First-principles data

gaseous SiF2(NMe2), name: (dimethylamido)difluorosilicon
functional: ωB97X-D3(BJ)
zero-point energy EZP: 2.426 eV

gas-phase dissociation AcOMe⁺ → CH3CO⁺ + OCH3, parent molecule: methyl acetate
functional: ωB97M-V//ωB97X-D3(BJ)
remark: not checked against measurements
dissociation energy D_0: 1.06 eV

polar o-HfO2 co-doped on the cation sublattice with Si (3.12%) and Ti (3.12%), relaxed lattice parameters and positions (zero stress), one Hf30SiTiO64 SQS, no configurational averaging
functional: HSE06 hybrid DFT
remark: not checked against measurements
calculated Eg (counting any defect levels): 4.81 eV

clean (110) surface of tungsten, reaction [C11H19O2]* + HfCl4 → Cl* + [C11H19O2]HfCl3* at a full inhibitor layer of 2,2,6,6-tetramethyl-3,5-heptanedione (enol) (bound by Hthd → C11H19O2* + ½ H2; 1.3 per nm²), lateral cell area: 1.48 nm²
functional: optB88-vdW//r²SCAN+rVV10
remark: not checked against measurements
reaction energy with the products still adsorbed, referenced to the separated reactants: 0.39 eV

low-density amorphous InGaZnO4 (5.53 g/cm³), Zn atom (bonded to 4 O at 1.91 to 1.97 Å), defect-free, melt-quenched sample 1
functional: HSE06 on r²SCAN geometries
remark: such values missed their lab check; a learned potential made the glass
⁶⁷Zn quadrupolar coupling constant C_Q: 43.2 MHz

SiH2N(CH3)2 adsorbed on Si-terminated t-MoSi2(112)
functional: RPBE//rev-vdW-DF2
remark: the same calculation in rev-vdW-DF2 missed its lab check
formation energy relative to CH4(g), NH3(g), SiH4(g) and H2(g): 1.45 eV

reaction SiClN(C(CH3)(NCH3))(CH3)* → Me-amd* + SiCl* on Sc/Si-terminated ScSi(010) (axes c < a < b), Me-amd: N,N'-dimethylacetamidinate
functional: r²SCAN+rVV10//rev-vdW-DF2
remark: the same calculation in rev-vdW-DF2 missed its lab check; the program warned about an electronic state; the barrier may be far too high, as the path may not begin at the reactant's lowest pose; no saddle was found on the path; further bonds break past the saddle
peak energy of the proposed reaction pathway with respect to the adsorbed reactant: 0.69 eV

a C dangling bond (backed by three Si) with added F near the interface of Al2O3 on 4H-SiC(0001), 1.0 Å into the 4H-SiC from interface 2, the C face, (000-1), of 4H-SiC against Al2O3
functional: HSE06 hybrid DFT
remark: one site in one model; the passivant doesn't stay bonded at the defect; the defect moves or rebonds away from this site; this method missed its lab check
A_iso(C-13) at the site of maximum spin density, q = -1: 97.7 MHz

a-Ga-Zn-O (cation ratio Ga:Zn = 5:1), O atom (of a hydroxyl; neighbours Ga at 1.85 Å (which has 4 O), Zn at 2.01 Å (5 O); H at 0.966 Å; 0.97 Å from the defect) at interstitial H (charge +1; as a hydroxyl; nearest metals Ga at 2.5 Å, Zn at 2.6 Å, Ga at 2.8 Å, Ga at 3.4 Å and Zn at 3.5 Å)
functional: r²SCAN ΔSCF
remark: a learned potential made the glass; includes a lasting rearrangement of the glass; without the cell's charged background, about 0.2 eV higher per unit of positive charge
EB(O 1s) − ⟨EB(O 1s, defect-free film)⟩: 1.29 eV

the reaction CHCCCHCC* → CCCHCC* + CH* on Ru(10-11)
functional: rev-vdW-DF2
remark: not checked against measurements
reaction energy for separately adsorbed reactants and products: -0.54 eV

HfO2 (polar orthorhombic, No. 29) doped with Sc on 3.12% of cation sites and F on 1.56% of anion sites, relaxed lattice parameters and positions (zero stress), one Hf31ScO63F SQS, no configurational averaging
functional: DFT (PBEsol)
remark: not checked against measurements
a-axis lattice parameter: 5.227 Å
cell parameter b: 5.017 Å
lattice constant c: 5.045 Å

gas-phase reaction Zr(NHMe)4 → ZrH(NHMe)3 + HN=CH2
functional: transition-state theory on PBE0-D3(BJ)//ωB97M-V
remark: not checked against measurements; the saddle lies below the separated products
base-10 logarithm of the high-pressure limiting rate constant (in s⁻¹) at 200 °C: -7.0
base-10 logarithm of the high-pressure limiting rate constant (in s⁻¹) at 300 °C: -3.6
base-10 logarithm of the high-pressure limiting rate constant (in s⁻¹) at 400 °C: -1.1

bare Cu(111), reaction Hf(NMe2)4 → C8H23HfN4* + H* (by C-H scission; Hf(NMe2)4 = tetrakis(dimethylamido)hafnium) at a full inhibitor layer of hexanethiol (bound by HexSH → C6H13S* + ½ H2; 6.1 per nm²), 1.48 nm² cell
functional: rev-vdW-DF2//r²SCAN+rVV10
remark: not checked against measurements; a surface atom is drawn up, over an unknown barrier; an inhibitor lifts off the surface, over an unknown barrier; from a constrained structure, not a true saddle; includes a rearrangement of the surface
saddle-point energy relative to the isolated reactants: 3.32 eV
ETS − EIS, with the adsorbed state as initial state (IS): 3.71 eV

m-HfO2, Mo(Hf), charge 0, spin 1, about C1 symmetry, nucleus: Hf with 7 O at 2.05 to 2.25 Å, 3.42 Å from the atom with the most spin
functional: r²SCAN on HSE06 geometries
spin density integrated over the atom's Voronoi cell: 0.004 electrons

isolated neutral Ni–Pd atom pair, zero of energy at infinitely separated atoms, lowest electronic state obtained
functional: scalar-relativistic LDA
remark: not checked against measurements
interaction energy at a separation of 1.3 Å: 26.71 eV
interaction energy at a separation of 1.4 Å: 15.15 eV
interaction energy at a separation of 1.5 Å: 7.919 eV
interaction energy at a separation of 1.6 Å: 3.258 eV
interaction energy at a separation of 1.8 Å: -1.312 eV
interaction energy at a separation of 2 Å: -2.773 eV

B-doped wurtzite GaN with B on 8.33% of cation sites, (0001) film, εxx = εyy = +2%, single SQS cell (Ga44B4N48)
functional: r²SCAN+rVV10
volume per cation site: 22.19 Å³
ratio of the c to the a lattice parameter: 1.582
average internal parameter u: 0.3812
σ∥ (mean in-plane stress, tensile positive): 8.7 GPa

wurtzite AlN [P63mc], O(N)–Vac(Al) pair, charge -2, Cs symmetry, atom: the defect's O, with 3 Al as neighbours
functional: HSE06 at r²SCAN's lattice
highest single-atom vibrational wavenumber with all other atoms frozen: 625 cm-1

an isolated pair of neutral Si and Se atoms, lowest electronic state found, relative to the separate atoms
functional: scalar-relativistic CCSD(T)
remark: not checked against measurements
interaction energy at a separation of 1.1 Å: 53.64 eV
interaction energy at a separation of 1.2 Å: 34.27 eV
interaction energy at a separation of 1.3 Å: 20.56 eV
interaction energy at a separation of 1.4 Å: 10.99 eV
interaction energy at a separation of 1.5 Å: 4.496 eV
interaction energy at a separation of 1.6 Å: 0.213 eV

cubic GaAs, B(Ga)–Vac(As) pair, defect charge of +1
functional: r2SCAN meta-GGA
remark: such values missed their lab check, which had only other elements; one k-point can split like atoms by about 0.3 eV
initial-state Ga 2p core-level binding-energy shift relative to the perfect crystal, averaged over 2 atoms 3.0 Å from the defect center: 0.56 eV
initial-state Ga 2p core-level binding energy shift relative to the pristine crystal for an atom 3.7 Å from the defect center: 0.85 eV
gallium 2p initial-state chemical shift in binding energy, referenced to the perfect lattice and averaged over the 2 atoms in the lower-valued of 2 distinct sets lying 4.0 Å from the centre of the defect: 0.30 eV
mean Ga 2p BE shift vs. defect-free bulk in the initial-state approximation (2 atoms 4.0 Å from the defect centre, higher-valued of 2 groups at this distance): 0.40 eV
initial-state Ga 2p core-level binding-energy shift relative to the perfect crystal, averaged over 3 atoms 4.8 Å from the defect center: 0.27 eV

SiC [F-43m], Te_Si at the (111) extrinsic stacking fault, defect charge of 0
functional: PBEsol on r²SCAN geometries
remark: not checked against measurements; the charge may not stay on the guest; a lower structure may be missing
E_seg at the site nearest the fault plane, negative for binding: 0.753 eV
minimum segregation energy among sites near the fault, negative if attractive: 0.636 eV

wet chemical oxidation of the Ge-Si bond in SiGe (cluster model Ge(SiH3)(OH)2-SiH3) by aqueous H2O2, no further explicit waters, etchant at 1 mol/L, one-step oxidation
functional: LC-ωPBE-D3(BJ)/SMD//B3LYP-D4
remark: this method missed its lab check; B3LYP-D4 and ωB97M-V disagree, so the saddle may be misplaced; a lower path may exist; ωB97M-V's barriers for Ge and SiGe are far above those from measured etch rates
Gibbs energy of activation at 25 °C taken as the largest increase from the reactants or any preceding minimum: 188.1 kJ/mol
log10 of the Eyring rate constant per bond (s⁻¹) at 25 °C and 1 M etchant: -20.2

gas-phase dissociative ionization e⁻ + SnMe3(dmae) → SnMe3⁺ + dmae + 2 e⁻, dmae: 2-dimethylaminoethoxo
functional: ωB97M-V//ωB97X-D3(BJ)
remark: not checked against measurements
thermochemical threshold at 0 K: 9.93 eV

H-transfer step from adsorbed Ir(CH2CHCH2)3 to the Ir(111) surface, Ir(CH2CHCH2)3* → Ir(CH2CHCH2)2(CH2CHCH)* + H*
functional: rev-vdW-DF2
remark: this method puts whole depositions too far uphill
reaction energy for separately adsorbed reactants and products: -2.76 eV

(001)-oriented polar orthorhombic Hf0.5Zr0.5O2 (space group Pca2_1) between short-circuited (110)-oriented aluminum electrodes, tFE = 8 cation layers, ordered alloy, Al (FCC) strained to match the FE, single domain, abrupt metal/FE interfaces, P = 0 for cubic fluorite
functional: r²SCAN+rVV10
remark: this method missed its lab check; the electrode is strained by up to 6.9%; an electrode reconstructed; includes any change in the interface's bonding
change in the interfacial barrier EC − EF on ferroelectric switching (P away from minus toward the electrode): -0.30 eV
change in electron Schottky barrier height on polarization reversal, scaled to a thick film (P away from minus toward the electrode): -0.28 eV
effective screening length: -0.023 Å

a free-standing (011) film of 8 cation layers cut from polar orthorhombic (Pca21) Hf0.5Zr0.5O2, polar axis c, Hf and Zr in alternate planes, with 1 × (3 O replaced by 2 N) on each face per 37 Å² cell
functional: r²SCAN+rVV10
remark: not checked against measurements
effective co-ordination number of cation layer 7, counting inwards from the face with positive bound polarisation charge: 6.3
effective co-ordination number of cation layer 8, counting inwards from the face with positive bound polarisation charge: 4.8

gaseous Ru(EtCp)Et(CO)2
functional: ωB97M-V//PBE0-D3(BJ)
ground-state spin multiplicity (2S+1): 1

adsorbed SiH4 + adsorbed I → adsorbed SiH3 + adsorbed HI on Si-terminated Mo3Si(110)
functional: optB88-vdW//rev-vdW-DF2
remark: not checked against measurements
reaction energy for separately adsorbed reactants and products: 1.19 eV

extra Pb atom in FSG dielectric (SiOF) (7% F), charge state +1, EF at midgap, averaged over the lowest-energy site of each cell
functional: r²SCAN+rVV10 on r²SCAN geometries
remark: not checked against measurements; the glass is a bond-switching model
E_sol (ref. bulk Pb): 1.38 eV
solution energy relative to an isolated Pb atom: -1.72 eV

hydroxylated m-ZrO2(-111) slab carrying 4.5 bridging OH per nm², reaction Hacac → acac* + H* (by O-H scission; Hacac = acetylacetone (enol)), 1.33 nm² supercell, gas pressure 10 Pa
functional: transition-state theory on ωB97M-V//r²SCAN+rVV10
remark: r2SCAN+rVV10 missed its lab check on sticking probabilities; a lower path may exist; the product can fall back, so it assumes a further step that takes 1 s
base-10 logarithm of the per-site net rate in s⁻¹ at 150 °C, assuming no competing reactions: 4.4
base-10 logarithm of the per-site net rate in s⁻¹ at 250 °C, assuming no competing reactions: 2.8
base-10 logarithm of the per-site net rate in s⁻¹ at 350 °C, assuming no competing reactions: 0.1
base-10 logarithm of the per-site net rate in s⁻¹ at 450 °C, assuming no competing reactions: -1.9

amorphous SiO2 with 4.1×10¹⁴ OH/cm², reaction O-H* + PCl3 → O-PCl2* + HCl, lateral cell area: 1.45 nm²
functional: ωB97M-V//r²SCAN+rVV10
remark: not checked against measurements; one patch of a glass that a learned potential made; the slab has a lower form
reaction energy with the products still adsorbed, referenced to the separated reactants: -0.52 eV
reaction energy from the separated reactants to the separated products: -0.20 eV
E_des of the gaseous product: 0.32 eV

gaseous W(C2H4)(CO)3, name: tricarbonyl(ethylene)tungsten
functional: ωB97M-V//ωB97X-D3(BJ)
remark: not checked against measurements
ionization energy (adiabatic): 7.36 eV

bare (10-10) face of hexagonal wurtzite ZnO, reaction Zn* + TaCl5(g) → [1 Ta in Zn's place, with 3 Cl adsorbed]* + ZnCl2(g) at a top Zn atom (originally bonded to 3 O), lateral cell area of 1.34 nm²
functional: r²SCAN+rVV10
remark: not checked against measurements
ΔE_conv: -4.02 eV